crystal; symmetry; case; theory; density of states within about 0.4 eV of the Fermi level [states/eV per atom]; spin polarisation near the Fermi level [%]; net spin moment of the cell [μB]; largest spin moment on one atom [μB]
MgFeC₂O₆; No. 148; substitutional chromium impurity at the iron site, on 1 of 4 sublattice sites; DFT (r2SCAN); 0.200; -29.83; 15.96; 3.582